Simulation summary

PBE+D3(BJ) run on rock-salt LaP [Fm-3m], +1.5% biaxial strain in the (001) plane (remark: without LO-TO splitting) finished: ω_max(Γ) = 196 1/cm